Simulation summary

HF + Al(OH)2(NHAlCl2(H2O))(H2O) → Al(OH)2(NH2)(H2O) + AlFCl2(H2O) in aqueous solution, undissociated molecules at 1 mol/L in pure water, no explicit solvent
functional: LC-ωPBE-D3(BJ)/SMD//B3LYP-D4
remark: checked against only a few measurements; the continuum hydrates HF too weakly
Gibbs energy of reaction at 25 °C: -73.9 kJ/mol

Sn-doped Sr5Ti4O13 (Ruddlesden-Popper phase, 2 Ti replaced per 2 formula units), lowest arrangement found, stress-free, space group Aea2, the ideal Ruddlesden-Popper cell's axes a ≤ b
functional: r2SCAN+rVV10
remark: not checked against measurements; its symmetry isn't settled
lattice constant a: 3.916 Å
lattice constant b: 3.916 Å
lattice constant c: 36.306 Å
volume per formula unit: 278.42 Å³
mean bond angle at the anions that join octahedra: 173.3 degrees

reaction Co(CH3CH(CH2)NC(CH3)NCH(CH3)CH3)* → Co* + CH3CH(CH2)NC(CH3)NCH(CH3)CH3* on Co/Si-terminated CoSi(100) precovered with 15.4 Si per nm², 1.56 nm² cell
functional: optB88-vdW//rev-vdW-DF2
remark: the same calculation in rev-vdW-DF2 missed its lab check on clean surfaces' barriers; the surface itself rearranges; the layer rearranges into a lower form than its reference; an adsorbed state may be short-lived; the layer is metastable
reverse activation barrier from the separately adsorbed products: 1.86 eV

the gas-phase ligand exchange W(CH3)3Cl3 + Al(CH3)3 → W(CH3)4Cl2 + Al(CH3)2Cl
functional: transition-state theory with Eckart tunneling on r2SCAN-D4//ωB97X-D3(BJ)
remark: not checked against measurements; overstated, as the saddle lies below the reactants
log10 of the rate constant in cm³ molecule⁻¹ s⁻¹ (100 °C, high-pressure limit): -12.3
log10 of the rate constant in cm³ molecule⁻¹ s⁻¹ (200 °C, high-pressure limit): -13.1
log10 of the rate constant in cm³ molecule⁻¹ s⁻¹ (300 °C, high-pressure limit): -13.6
log10 of the rate constant in cm³ molecule⁻¹ s⁻¹ (400 °C, high-pressure limit): -13.9

SiO2 on Si(001) (model 3), Si atom (bonded to 1 H at 1.48 Å and 3 Si at 2.34 to 2.35 Å; bonded to the added H; 5.0 Å into the Si from the interface) at a Si vacancy with added 4 H (charge 0; 3.4 Å into the Si from the interface) in a stack
functional: PBEsol ΔSCF on HSE06 geometries
remark: atoms' shifts narrowly missed their lab check; one small model of the interface; the frozen core made Si's shifts 12% too large in test molecules
core-level Si 2p binding-energy shift (relative to the same atom without the defect): -0.13 eV
initial-state part of the Si 2p shift (relative to the same atom without the defect): -0.29 eV
final-state (screening) part of the Si 2p shift (relative to the same atom without the defect): 0.16 eV

substrate-free ZrO2 film 5 cation layers thick, cut parallel to the (211) plane of the antipolar Pbca crystal, indexed on a 10.1 × 5.3 × 5.1 Å cell, with 4 × (O replaced by 2 F) on each face per 91 Å² cell
functional: r2SCAN+rVV10
remark: not checked against measurements
change from the bulk in the spacing between cation layers 1 and 2 (counted from the surface, mean of both faces): 0.0 %
change from the bulk in the spacing between cation layers 2 and 3 (counted from the surface, mean of both faces): 0.0 %

interstitial hydrogen near the GeO2/Ge(001) heterointerface, 0.1 Å into the Ge from interface 2, bonded to 1 O at charge +1, bonded to 1 O at charge -1
functional: DFT-HSE06
remark: one site in one model; the H stays a proton, with its electrons on the stack's own atoms; this method missed its lab check
effective correlation energy U (charge 0): -0.77 eV

GaSb (space group F-43m) doped with 5.5×10²⁰ cm⁻³ Sn occupying 3.12% of the Ga sublattice, periodic array of neutral dopants, at the undoped r2SCAN+rVV10 lattice, no spin-orbit coupling
functional: DFT-r2SCAN
remark: the same calculation in HSE06 missed its lab check; the sampled k-points may miss some valleys
rise of the absorption edge (undoped host with as many electrons in jellium): 0.587 eV
optical effective mass (undoped host with as many electrons in jellium): 0.170 m_e
unscreened plasma energy (undoped host with as many electrons in jellium): 2.11 eV

the reaction RuOF4* → RuF4* + O* on Ru(0001) precovered with 5.9 CH3 per nm², 1.02 nm² cell
functional: rev-vdW-DF2
Ru-O distance in the transition state (breaking bond): 2.68 Å
magnitude of the transition state's imaginary frequency (rigid slab): 42 cm-1
net Bader charge on the adsorbate in the transition state: -2.00 e
zero-point correction to the forward barrier: -0.02 eV

H/Si(001)-(2×1) (fully covered apart from the reacting sites), band of the Ge-Si stretch of SiH3 bonded to Ge (one mode per cell) at the reacting site after the step SiH3Cl(g) → SiH3* + Cl* (at the two atoms of one dimer (bare Ge and bare Ge)), 2.4 nm² cell
functional: r2SCAN+rVV10
remark: not checked against measurements; the product may have lower forms
infrared intensity (per cell, field normal to the surface): 0.2 km/mol

BaTiO3 with the perovskite structure, (001) film clamped to the lattice of LaNiO3, space group P4mm
functional: DFT-PBEsol
remark: not checked against measurements
strain energy relative to the stress-free cell: 194.2 meV per formula unit
mean in-plane stress (positive if tensile): -9.9 GPa
imposed biaxial strain (positive if tensile): -4.88 %

β-gallium oxide (space group C2/m), substitutional Br impurity at the O site, charge +2, spin 1/2, on the O site with 3 Ga at a mean 1.91 Å, about C1 symmetry, nucleus: Ga with 5 O at 1.90 to 2.07 Å and 1 Br at 2.49 Å, 3.83 Å from the atom with the most spin
functional: DD-PBE0 on HSE06 geometries
remark: this charge is never the stable one; the isotropic part lacks core polarization
isotropic ⁶⁹Ga hyperfine coupling a: -9.14 MHz
axial ⁶⁹Ga hyperfine coupling b (A∥ = a + 2b): 0.27 MHz

4H-silicon carbide (space group P6_3mc), substitutional Rh impurity at the Si site, 4H polytype, charge -1, spin 1, on the hexagonal site of Si, about Cs symmetry, nucleus: Si with 4 C at 1.85 to 1.89 Å, 3.08 Å from the atom with the most spin, mean of 2 alike
functional: r2SCAN on HSE06 geometries
remark: the ground state is unsure
net spin on the atom (in its Voronoi cell): 0.029 electrons

the reactant complex of the gas-phase insertion Nb(CH3)3Cl2 + SiCl2 → Nb(SiCl2CH3)(CH3)2Cl2, singlet
functional: PW6B95-D3(BJ)//ωB97X-D3(BJ)
remark: not checked against measurements
enthalpy at 298 K relative to the separated reactants: -23.6 kJ/mol

α-cristobalite SiO2(101) with 4.9 single silanols per nm², C atom (in C3H9ClSbSeSi; bonded to 3 H and Si; one of 3 alike) of the adsorbed product of the step O-SbCl2* + Se(SiMe3)2 → O-SbCl(Se(SiMe3))* + SiMe3Cl (earlier: SbCl3 binds at O-H and loses Cl as HCl), coverage 0.61 per nm²
functional: r2SCAN ΔSCF on r2SCAN+rVV10 geometries
remark: its lab check passed, but had no case like this; the product may have lower forms; less sure, as electrons probably drifted into a level that the hole pulls down
core-level C 1s binding energy (from the vacuum level of the adsorbate-free surface, calibrated to one measured line): 289.47 eV

Σ3 (111)[1-10] symmetric tilt grain boundary in fluorite CoSi2, pulled along its normal at 0 K with the lateral lattice held, 30-site bicrystal 3.8 Å across at its narrowest with boundaries 15 Å apart, 450 eV cutoff
functional: DFT-r2SCAN
remark: a lower structure of the boundary may exist; the cell has a further fault beside this boundary
mean lateral stress (at the highest normal stress, tension positive): 9.2 GPa
shear stress on the boundary plane (at the highest normal stress): 0.0 GPa

e⁻ + Pd(NH2)(acac) → Pd(NH2)⁻ + acac DEA reaction of the free molecule, acac: acetylacetonato
functional: PBE0-D3(BJ)//ωB97X-D3(BJ)
remark: not checked against measurements
thermochemical threshold energy at 0 K: 1.80 eV

Pt2Si (space group I4/mmm), free-standing 0.46 nm diameter [110] nanowire, 6 atoms per repeat, as Pt4Si2
functional: DFT-r2SCAN
share of the bulk's bonds lost in the ideal cut (bonds of up to 2.97 Å): 42 %
share of undercoordinated atoms in the ideal cut: 100 %

hydrogen transfer from adsorbed C2H2 to the Si-terminated HfSi(210) surface (b < c < a setting) to form adsorbed CHC
functional: harmonic transition-state theory on optB88-vdW//rev-vdW-DF2
remark: the same calculation in rev-vdW-DF2 missed its lab check on barriers; the barrier may be too low, as DFT didn't follow the whole path
log10 of the forward rate constant in s⁻¹ (200 °C): 2.5
log10 of the forward rate constant in s⁻¹ (300 °C): 4.5
log10 of the forward rate constant in s⁻¹ (400 °C): 5.9
log10 of the backward rate constant in s⁻¹ (300 °C, per site at unit coverages): 7.9
log10 of the reaction probability per collision from the gas (300 °C): 0.0

2H-MoS2 (space group P63/mmc), Cl on S's site next to Se on S's site, 2H polytype, at the measured lattice, charge +1, atom: Cl with 3 Mo at 2.46 Å, part of the defect
functional: r2SCAN ΔSCF
remark: such values missed their lab check, which had only other elements
core-level Cl 2p binding-energy shift (relative to Cl on S's site at charge +1): 0.04 eV
initial-state part of the Cl 2p shift (relative to Cl on S's site at charge +1): 0.03 eV
final-state (screening) part of the Cl 2p shift (relative to Cl on S's site at charge +1): 0.01 eV

zirconium silicate (space group I4_1/amd), N–P complex (N_O–P_Si), charge -2, atom: N with 1 P at 1.57 Å and 2 Zr at 2.12 to 2.16 Å, part of the defect
functional: r2SCAN ΔSCF
remark: such values missed their lab check
core-level N 1s binding-energy shift (relative to N on O's site at charge -1): 0.23 eV
initial-state part of the N 1s shift (relative to N on O's site at charge -1): 0.19 eV
final-state (screening) part of the N 1s shift (relative to N on O's site at charge -1): 0.04 eV

amorphous mixed oxide of indium, gallium and zinc in the atomic proportions 5:1:3, In atom (bonded to 5 O; 3.83 Å from the defect) at interstitial H (charge +1; as a hydroxyl; nearest metals Zn at 2.4 Å, Zn at 2.5 Å, Zn at 2.5 Å, In at 2.6 Å and In at 2.7 Å)
functional: DFT-r2SCAN
remark: not checked against measurements; a learned potential made the glass; the structure isn't a minimum in HSE06; includes a lasting rearrangement of the glass; without the cell's charged background, about 0.2 eV higher per unit of positive charge; with the core hole its sign may differ
initial-state In 1s binding-energy shift (relative to its element's mean in the defect-free film): 0.17 eV
initial-state In 1s binding-energy shift (relative to the same atom without the defect): 0.00 eV

amorphous mixed oxide of indium, gallium and zinc in the atomic proportions 3:2:1, O atom (bonded to 1 In and 2 Ga at 1.85 to 2.31 Å), defect-free, quenched sample 5
functional: HSE06 on r2SCAN geometries
remark: such values missed their lab check; a learned potential made the glass; the sign means little, as η is near 1
quadrupole coupling C_Q of ¹⁷O: 4.06 MHz

amorphous In-Ga mixed oxide with a molar In-to-Ga ratio of 1:5, O atom (bonded to 1 In and 2 Ga; 3.61 Å from the defect) at an O vacancy (charge 0; the missing O was bonded to 3 Ga; nearest metals Ga at 1.9 Å, Ga at 2.2 Å, Ga at 2.4 Å, Ga at 2.6 Å and Ga at 3.9 Å)
functional: LAK on r2SCAN geometries
remark: such values missed their lab check; a learned potential made the glass
quadrupole coupling C_Q of ¹⁷O: 4.03 MHz